At the RPBE//rev-vdW-DF2 level, the bond scission of adsorbed C2H4 that gives CH2CH* and H* on ruthenium (10-15) shows an activation barrier from the adsorbed reactant of 0.54 eV and an energy of the transition state relative to the gas-phase reactant of -0.55 eV.
At the RPBE//rev-vdW-DF2 level, CHC* → CH* + C* on O-precovered Mo(110) (6.2 O/nm²) (supercell area of 1.12 nm²) shows an activation barrier from the adsorbed reactant of 1.40 eV and an energy of the transition state less that on the clean surface, both relative to the gas of 0.88 eV.